At the DFT-PBEsol level, Cs$_{2}$AgSbCl$_{6}$ double perovskite ((110) plane strained biaxially by -1%) shows a hole mass (harmonic mean over directions) of 0.345 m_e, an energy relative to the unstrained cell of 0.899 meV/atom and a mean in-plane stress, positive in tension of -0.439 GPa.